r2SCAN + spin-orbit coupling gives monoclinic C4H18Cl3GdN6O8 (C2/c) a magnetocrystalline anisotropy coefficient of 0.016 MJ/m³ and a magnetocrystalline anisotropy (MCA) of 0.042 meV per magnetic atom. r2SCAN+rVV10 gives Ni2PtTe6 (C2/m) a principal EFG component Vzz at the Pt site of 7.50 ×10²¹ V/m² and an electric field gradient asymmetry η at the platinum nucleus of 0.43. r2SCAN gives monoclinic intermetallic Ba5Sr2 (C2/m) a first-neighbor distance r(Sr–Sr) of 4.29 angstrom and a shortest Ba–Sr distance of 4.30 angstrom. r2SCAN with HSE06 band edges gives C incorporated on the O sublattice (C(O)) in β-niobium(V) oxynitride a (2+/4+) level relative to the valence band maximum of 1.56 eV and a (2+/4+) level's depth below the conduction band minimum of 1.21 eV. r2SCAN gives orthorhombic HgZn3S4 (mercury zinc sulfide) (Pmn21) a hole polaron effective mass of 1.1 m0. HSE06 gives trigonal Rb3Na2ScF9 (rubidium sodium scandium fluoride) (P-3m1) a computed electronic band gap of 0.3 eV. r2SCAN gives tetragonal Ca5Sn2As (calcium tin arsenide) (I4/mcm) a Sn 5s orbital occupancy per atom of 1.6, a tin 5s band centre (filled states only, valence band top at zero) of -7.05 eV, a Sn 5p orbital occupancy per atom of 4.1, a tin 5p band centre (filled states only, valence band top at zero) of -1.56 eV, an As 4s orbital occupancy per atom of 1.8 and an arsenic 4s band centre (filled states only, valence band top at zero) of -10.13 eV. r2SCAN with HSE06 band edges predicts that Al incorporated on the Hf sublattice (Al(Hf)) in monoclinic Bi6HfO8(PO4)2 (C2) has a (-/0) level relative to the valence band maximum of 0.74 eV and a (-/0) level's depth below the conduction band minimum of 3.38 eV.